{"formula": "Mg4Pt2Ga3", "sg": "C2/m", "case": "(110) surface, 8.1 Å film", "xc": "HSE06 hybrid DFT", "WF [eV]": 3.67}
{"formula": "trigonal HfZr2S6", "sg": "#164", "case": "Zr(Hf)^{0} center, pure-element reservoirs, 36-atom supercell", "xc": "DFT (PBEsol)", "ΔEf [eV]": -0.15}
{"formula": "tetragonal TiTaNbRh", "sg": "#99", "case": "(110) surface plane, 9.0-Å-thick slab", "xc": "mBEEF", "D(E) averaged from about 0.2 eV below to about 0.2 eV above EF [states/eV per atom]": 1.055}
{"formula": "NbSe2Cl2", "sg": "P-1", "case": "sheet, 1 layer", "xc": "HSE06+D3", "calculated lowest direct band-gap energy E_dir [eV]": 2.169}
{"formula": "tetragonal Ta4W5Mo", "sg": "#123", "case": "Ti(Ta) center (site 1 of 2), site fraction 1/16", "xc": "r2SCAN meta-GGA", "substitutional energy [eV]": 0.43}
{"formula": "Cu4ScInAl2S4Se4", "sg": "C2", "xc": "HSE06 hybrid DFT", "E_form [eV per atom]": -0.91}
{"formula": "monoclinic Zr6N5", "sg": "#12", "case": "O(N) center (site 1 of 3), site fraction 1/15", "xc": "HSE06 hybrid DFT", "D(E) averaged from about 0.4 eV below to about 0.4 eV above EF [states/eV per atom]": 0.316}
{"formula": "triclinic NbSe2IBr", "sg": "#2", "case": "nanosheet, 2L", "xc": "rVV10", "energy of cleavage [J/m²]": 0.33}
{"formula": "trigonal MgCd2HgTe4", "sg": "#156", "case": "(11-20) surface plane, 6.9-Å-thick slab", "xc": "r2SCAN meta-GGA", "surface energy [J/m²]": 0.25}
{"formula": "tetragonal ZrNi2Ge3", "sg": "#139", "case": "(001) surface plane, 11.9-Å-thick slab", "xc": "rev-vdW-DF2", "calculated band gap [eV]": 0.00}
{"formula": "tetragonal KAg2SbSe4", "sg": "#121", "xc": "DFT (PBEsol)", "remark": "without LO-TO splitting", "highest phonon wavenumber at q = 0 (without LO–TO splitting) [cm-1]": 240}
{"formula": "MgZr5Zn4", "sg": "P4/mmm", "case": "(101) surface, 6.5 Å film", "xc": "PET-OMAD-S (machine-learned potential)", "surface energy [J/m²]": 1.72}
{"formula": "rhombohedral In3Te", "sg": "#166", "xc": "r2SCAN+SOC", "D(E) averaged from about 0.2 eV below to about 0.2 eV above EF [states/eV per atom]": 0.384, "⟨vF⟩ [10⁵ m/s]": 9.470}
{"formula": "chalcopyrite ZnGeAs2", "case": "Ta(Ge) center, site fraction 1/8", "xc": "HSE06 hybrid DFT", "calculated HOMO-LUMO energy gap ΔEHL [eV]": 0.631, "cell spin magnetic moment [μB]": 1, "largest atomic spin magnetic moment [μB]": 0.606}
{"formula": "PbCl2-type CaF2", "xc": "HSE06 hybrid DFT", "E_form [eV per atom]": -4.04, "experimental value": "CaF2 (fluorite, Fm-3m): formation enthalpy = -1219.6 kJ/mol, or -4.2134 eV/atom (298.15 K)"}
{"formula": "Sr2InSn", "sg": "Fm-3m", "case": "neutral In-on-Sn antisite, 32-atom cell, from the pure elements", "xc": "r2SCAN meta-GGA", "ΔEf [eV]": 0.20}
{"formula": "tetragonal PdF4", "sg": "#109", "case": "Au(Pd) center, site fraction 1/8", "xc": "WC", "remark": "doubtful: it includes the strain energy of another functional's geometry", "substitutional energy [eV]": 1.76}
{"formula": "hexagonal RbLiCrO4", "sg": "#173", "case": "Hg(Li) center, site fraction 1/6", "xc": "vdW-DF2", "remark": "doubtful: it includes the strain energy of another functional's geometry", "substitutional energy [eV]": 5.22}
{"formula": "Ta5Nb2Ni6", "case": "(10-11) film, about 8 Å thick (on the ordered crystal's own axes)", "xc": "r2SCAN meta-GGA", "WF [eV]": 4.32}
{"formula": "orthorhombic Mg2ZnSi", "sg": "#38", "case": "(010) surface plane, 7.8-Å-thick slab", "xc": "MS-PBEl", "D(E) averaged from about 0.2 eV below to about 0.2 eV above EF [states/eV per atom]": 0.422}
{"formula": "monoclinic CuIrS2", "sg": "#11", "case": "V(S)^{0} center (site 2 of 2), pure-element reservoirs, 32-atom supercell", "xc": "r2SCAN-L", "remark": "doubtful: it includes the strain energy of another functional's geometry", "ΔEf [eV]": 2.28}
{"formula": "RbCr5S8", "sg": "C2/m", "xc": "r2SCAN meta-GGA", "largest atomic spin magnetic moment [μB]": 3.033}
{"formula": "monoclinic LaTiNbO6", "sg": "#5", "case": "S(O) center (site 2 of 6), site fraction 1/24", "xc": "AM05", "remark": "doubtful: it includes the strain energy of another functional's geometry", "substitutional energy [eV]": 3.28}
{"formula": "rhombohedral CsScS2", "sg": "#160", "xc": "HSE06 hybrid DFT", "calculated largest energy gap near the Fermi level [eV]": 2.749, "calculated HOMO-LUMO energy gap ΔEHL [eV]": 2.749}